1. titanium (Ti) (P6₃/mmc), Cd diffusing by the vacancy mechanism, on the Ti sublattice, in a pair with one Ti vacancy: PBEsol on r²SCAN geometries (remark: not checked against measurements; a structure wasn't relaxed in its final electronic state) barrier to migration parallel to the (001) plane 0.60 eV, upper bound on the migration barrier for three-dimensional diffusion 0.75 eV, E_saddle,max (solute hops) − E_min (solute–vacancy pair) 0.58 eV, vacancy–solute binding energy, positive for attraction 0.16 eV
2. sapphire (aluminum(III) oxide), Ru-on-Al substitution (Ru_Al), charge -2, spin 1/2, about C1 symmetry, nucleus: O with 4 Al at 1.79 to 2.09 Å, 4.31 Å from the atom with the most spin: PBEsol on HSE06 geometries (remark: this charge is never the stable one) isotropic ¹⁷O hyperfine constant A_iso -12.7 MHz, electron–nuclear dipolar coupling constant T for ¹⁷O (A∥ = A_iso + 2T) -0.49 MHz, eQV_zz/h at the ¹⁷O nucleus -2.11 MHz, Voronoi atomic spin population ρ 0.005 electrons
3. the gas-phase dissociation Fe(OAc)3⁻ → Fe(OAc)2 + OAc⁻: ωB97M-V//ωB97X-D3(BJ) (remark: not checked against measurements) dissociation energy at 0 K 2.24 eV
4. Ni on Mo's site beside a vacancy of S in free-standing monolayer 2H-MoS2: dielectric-dependent range-separated hybrid r²SCAN (remark: such values missed their lab check) charge-state transition level (1−/2−) referenced to the VBM 2.99 eV, charge-state transition level (1−/2−) under the CBM -0.24 eV, CTL (-1/-2) w.r.t. vacuum -3.67 eV
5. c-boron nitride, antisite B on the N sublattice (B_N), charge q = 0, electron spin 1, symmetry ≈ Cs: PBEsol on HSE06 geometries (remark: the ground state is unsure) sum of B atomic spin populations 1.45 electrons, sum of N atomic spin populations 0.55 electrons
6. gas-phase reaction HfCl₂F₂ + HF → HfClF₃ + HCl: transition-state theory with Eckart tunneling on CCSD(T)//ωB97X-D3(BJ) (remark: the same calculation in ωB97M-V missed its lab check on rates; overstated, as the saddle lies below the reactants; its basis overbinds saddles with such heavy atoms, so the barrier is probably too low) base-10 logarithm of the limiting high-pressure rate constant k∞ in cm³ molecule⁻¹ s⁻¹ at 100 °C -12.6, base-10 logarithm of the limiting high-pressure rate constant k∞ in cm³ molecule⁻¹ s⁻¹ at 200 °C -12.6, base-10 logarithm of the limiting high-pressure rate constant k∞ in cm³ molecule⁻¹ s⁻¹ at 300 °C -12.7, base-10 logarithm of the limiting high-pressure rate constant k∞ in cm³ molecule⁻¹ s⁻¹ at 400 °C -12.7
7. W at the coincidence interface of Ir(111) with two sheets of graphene, substituting on the most compressed Ir site, one solute atom per 0.83 nm², matched at 13:16 surface cells, rotated by 13.9°, graphene strained by -0.5% and -0.5%: r²SCAN+rVV10 (remark: not checked against measurements; an idealized interface, with no sites tried inside the graphene) segregation energy relative to a substitutional site in bulk Ir (negative = favorable segregation) -0.40 eV
8. S-substituted GaP (F-43m, 3.12% S occupancy on the P site, 7.7×10²⁰ cm⁻³), non-SOC calculation, ordered array of neutral impurities, host at its undoped r2SCAN lattice constants: LAK on r²SCAN geometries (remark: not checked against measurements; the sampled k-points may miss some valleys) electron Fermi energy (EF − Ec) with the donors replaced by host atoms and their electrons compensated by jellium 0.211 eV
9. amorphous In-Ga-Zn-O (In:Ga:Zn = 10:1:1), Zn atom (bonded to 5 O; to 4 O without the defect; 3.51 Å from the defect) at an O vacancy holding one H (charge -1; as H on metal; the missing O was bonded to 2 In and 1 Ga; nearest metals In at 1.6 Å, In at 2.1 Å, Ga at 2.4 Å, Zn at 3.6 Å and In at 3.9 Å): r²SCAN (remark: such values missed their lab check; a learned potential made the glass; it may ionize in a larger cell; metals trap two of the electrons, and in HSE06 such forms are almost never as stable as charge +1) ⁶⁷Zn NMR quadrupolar coupling parameter C_Q 16.7 MHz, EFG asymmetry parameter η 0.76
10. CH₂CHCHCH₂-precovered Ru(0001) (2.0 CH₂CHCHCH₂ per nm²) with adsorbed HCO, slab area 1.02 × 10⁻¹⁴ cm² per cell: rev-vdW-DF2 (remark: an adsorbed state may be short-lived) shortest interfacial C–Ru bond, adsorbate C to surface Ru 2.01 Å, shortest interfacial O–Ru bond, adsorbate O to surface Ru 2.14 Å, C–H bond length in the adsorbate 1.11 Å, C–O bond length in the adsorbate 1.33 Å
11. hydroxylated monoclinic HfO₂ (1̄11) facet with 2.3 terminal OH and 2.3 μ-OH groups per nm², N atom (in C7H11HfN; bonded to 2 C and Hf, and to Hf of the surface) of the adsorbed product of the step O-H* + O-Hf(C5H5)(NMe2)2* → (O)2Hf(C5H5)(NMe2)* + HNMe2 (earlier: HfCp(NMe2)3 binds at O-H and loses NMe2 as HNMe2), at a coverage of 0.76/nm²: r²SCAN ΔSCF on r²SCAN+rVV10 geometries (remark: not checked against measurements; the product may have lower forms) N 1s core-level shift (CLS) vs. N bonded to 2 C and Hf in gas-phase CpHf(NMe2)3, averaged over 3 such atoms 0.20 eV, initial-state contribution to the N 1s core-level binding-energy shift relative to N bonded to 2 C and Hf in gaseous HfCp(NMe2)3, averaged over 3 such atoms 1.21 eV, screening contribution to the N 1s binding-energy shift relative to N bonded to 2 C and Hf in cyclopentadienyltris(dimethylamido)hafnium vapour, averaged over 3 such atoms -1.01 eV
12. SnS-type monolayer of PbGeSe₂ (Ge and Se above, Pb and Se below), diagonal-displacement phase, variable-cell relaxed: r²SCAN (remark: not checked against measurements) total energy with respect to the polar structure 40.27 meV per 4-atom cell